First-principles data

## aluminium nitride (AlN), silicon–germanium complex (Si_Al–Ge_Al), charge -1, spin 1/2, about Cs symmetry, nucleus: Al with 4 N at 1.87 to 1.92 Å, 2.86 Å from the atom with the most spin, mean of 2 alike
hybrid DFT (HSE06) results
remark: this charge is never the stable one; the isotropic part lacks core polarization
smallest-magnitude principal component of A(²⁷Al): -0.30 MHz
²⁷Al principal hyperfine constant Aii (middle in magnitude): -9.66 MHz
principal ²⁷Al hyperfine coupling of largest magnitude: -9.97 MHz

## corundum (aluminum(III) oxide), silicon–carbon complex (Si_Al–C_Al), charge +1, spin 1/2, about C3 symmetry, nucleus: Al with 6 O at 1.88 to 1.96 Å, 2.76 Å from the atom with the most spin
hybrid DFT (HSE06) results
remark: the isotropic part lacks core polarization
smallest-magnitude principal component of A(²⁷Al): -3.71 MHz
²⁷Al principal hyperfine constant Aii (middle in magnitude): -8.32 MHz
principal ²⁷Al hyperfine coupling of largest magnitude: -8.32 MHz